| crystal | space group | functional | formation energy per atom [eV atom⁻¹] |
|---|---|---|---|
| lithium palladium iodide Li2PdI6 | P-31m | r²SCAN+D3(BJ) | -0.93 |
| Cs2Y2S3Te | P3m1 | GGA-PBEsol | -1.77 |